compound, system, theory, remark, result
"amorphous multicomponent oxide with In, Ga and Zn cations in a mole ratio of 5:1:6", "In atom (bonded to 6 O; 2.67 Å from the defect) at interstitial H (charge +1; as a hydroxyl; nearest metals In at 2.4 Å, Zn at 2.5 Å, In at 2.6 Å, In at 2.7 Å and In at 3.0 Å)", HSE06 on r2SCAN geometries, "such values missed their lab check, which had only other elements; a learned potential made the glass", quadrupole coupling C_Q of ¹¹⁵In 250 MHz
"amorphous multicomponent oxide with In, Ga and Zn cations in a mole ratio of 3:1:1", "In atom (bonded to 5 O; 3.99 Å from the defect) at an O vacancy holding one H (charge -1; as H on metal; the missing O was bonded to 4 In; nearest metals In at 2.2 Å, In at 2.3 Å, In at 2.5 Å, In at 2.6 Å and Ga at 3.5 Å)", HSE06 on r2SCAN geometries, "such values missed their lab check, which had only other elements; a learned potential made the glass; it may ionize in a larger cell; metals trap two of the electrons, and in HSE06 such forms are almost never as stable as charge +1", quadrupole coupling C_Q of ¹¹⁵In 178 MHz
"amorphous multicomponent oxide with In, Ga and Zn cations in a mole ratio of 4:1:1", "In atom (bonded to 6 O; 3.81 Å from the defect) at two interstitial H from a split H2 (charge 0; as one H on metal and a hydroxyl; the metals nearest to either H are In at 1.8 Å, In at 2.6 Å, In at 2.6 Å, In at 2.6 Å and In at 2.7 Å)", HSE06 on r2SCAN geometries, "such values missed their lab check, which had only other elements; a learned potential made the glass", quadrupole coupling C_Q of ¹¹⁵In -119 MHz
"amorphous multicomponent oxide with In, Ga and Zn cations in a mole ratio of 5:1:3", "In atom (bonded to 6 O; 3.64 Å from the defect) at an O vacancy (charge +2; the missing O was bonded to 1 In, 1 Ga and 1 Zn; nearest metals Ga at 1.8 Å, Zn at 2.1 Å, In at 2.4 Å, Zn at 3.3 Å and In at 3.4 Å)", DFT-r2SCAN, "such values missed their lab check, which had only other elements; a learned potential made the glass", quadrupole coupling C_Q of ¹¹⁵In -200 MHz; field-gradient asymmetry η 0.37
amorphous In-Zn oxide (In:Zn = 1:1), "In atom (bonded to 5 O; to 4 O without the defect; 3.41 Å from the defect) at an O vacancy with one H 3.4 Å away (charge -1; as H on metal; the missing O was bonded to 3 In and 1 Zn; the metals nearest to the vacant site are Zn at 1.6 Å, In at 1.9 Å, In at 1.9 Å, In at 2.8 Å and In at 3.4 Å)", LAK on r2SCAN geometries, "such values missed their lab check, which had only other elements; a learned potential made the glass; it may ionize in a larger cell; metals trap two of the electrons, and in HSE06 such forms are almost never as stable as charge +1", quadrupole coupling C_Q of ¹¹⁵In -178 MHz
amorphous In-Zn-O with In:Zn = 5:1, "In atom (bonded to 6 O; to 5 O without the defect; 3.65 Å from the defect) at an O vacancy (charge +2; the missing O was bonded to 4 In; nearest metals In at 1.8 Å, In at 2.4 Å, In at 2.9 Å, In at 3.0 Å and Zn at 3.2 Å)", LAK on r2SCAN geometries, "such values missed their lab check, which had only other elements; a learned potential made the glass", quadrupole coupling C_Q of ¹¹⁵In -251 MHz
amorphous In2O3, "In atom (bonded to 5 O; 3.35 Å from the defect) at an O vacancy (charge +2; the missing O was bonded to 3 In; nearest metals In at 2.1 Å, In at 2.2 Å, In at 2.4 Å, In at 2.8 Å and In at 3.3 Å)", LAK on r2SCAN geometries, "such values missed their lab check, which had only other elements; a learned potential made the glass", quadrupole coupling C_Q of ¹¹⁵In 149 MHz
amorphous In-Ga-O with In:Ga = 1:2, "In atom (bonded to 6 O; 3.36 Å from the defect) at interstitial H (charge +1; as a hydroxyl; nearest metals Ga at 2.4 Å, Ga at 2.4 Å, Ga at 3.0 Å, Ga at 3.1 Å and In at 3.4 Å)", LAK on r2SCAN geometries, "such values missed their lab check, which had only other elements; a learned potential made the glass", quadrupole coupling C_Q of ¹¹⁵In 192 MHz
amorphous In-Zn-O with In:Zn = 2:1, "In atom (bonded to 5 O; 3.82 Å from the defect) at interstitial H (charge +1; as a hydroxyl; nearest metals Zn at 2.4 Å, In at 2.5 Å, Zn at 2.5 Å, In at 2.9 Å and Zn at 3.1 Å)", LAK on r2SCAN geometries, "such values missed their lab check, which had only other elements; a learned potential made the glass", quadrupole coupling C_Q of ¹¹⁵In 326 MHz
"amorphous multicomponent oxide with In, Ga and Zn cations in a mole ratio of 2:1:2", "In atom (bonded to 5 O; 2.58 Å from the defect) at an O vacancy (charge +2; the missing O was bonded to 1 In, 1 Ga and 2 Zn; nearest metals Ga at 2.1 Å, Zn at 2.4 Å, In at 2.6 Å, Zn at 2.8 Å and In at 3.1 Å)", LAK on r2SCAN geometries, "such values missed their lab check, which had only other elements; a learned potential made the glass; includes a lasting rearrangement of the glass", quadrupole coupling C_Q of ¹¹⁵In 181 MHz
amorphous In-Zn-O with In:Zn = 1:2, "In atom (bonded to 6 O; 3.78 Å from the defect) at interstitial H (charge -1; as a hydroxyl; nearest metals In at 2.4 Å, Zn at 2.5 Å, Zn at 2.5 Å, In at 2.6 Å and Zn at 3.4 Å)", DFT-r2SCAN, "such values missed their lab check, which had only other elements; a learned potential made the glass; it may ionize in a larger cell; metals trap two of the electrons, and in HSE06 such forms are almost never as stable as charge +1", quadrupole coupling C_Q of ¹¹⁵In 166 MHz; field-gradient asymmetry η 0.51
amorphous In-Ga-O with In:Ga = 2:1, "In atom (bonded to 5 O at 2.08 to 2.38 Å), pristine structure from quench run 5", HSE06 on r2SCAN geometries, "such values missed their lab check, which had only other elements; a learned potential made the glass", quadrupole coupling C_Q of ¹¹⁵In 249 MHz
amorphous In-Ga-O with In:Ga = 3:1, "In atom (bonded to 6 O at 2.11 to 2.30 Å), pristine structure from quench run 8", HSE06 on r2SCAN geometries, "such values missed their lab check, which had only other elements; a learned potential made the glass", quadrupole coupling C_Q of ¹¹⁵In -137 MHz
amorphous In-Ga-Zn oxide (In:Ga:Zn = 2:3:1), "In atom (bonded to 5 O at 2.03 to 2.24 Å), defect-free, quenched sample 4", DFT-r2SCAN, "such values missed their lab check, which had only other elements; a learned potential made the glass; the sign means little, as η is near 1", quadrupole coupling C_Q of ¹¹⁵In -310 MHz; field-gradient asymmetry η 0.93
amorphous In-Ga oxide (In:Ga = 1:5), "In atom (bonded to 6 O at 2.11 to 2.35 Å), defect-free, quenched sample 8", HSE06 on r2SCAN geometries, "such values missed their lab check, which had only other elements; a learned potential made the glass", quadrupole coupling C_Q of ¹¹⁵In 182 MHz
amorphous In-Ga-Zn oxide (In:Ga:Zn = 1:4:1), "In atom (bonded to 6 O at 2.11 to 2.48 Å), defect-free, quenched sample 7", DFT-r2SCAN, "such values missed their lab check, which had only other elements; a learned potential made the glass", quadrupole coupling C_Q of ¹¹⁵In 203 MHz; field-gradient asymmetry η 0.23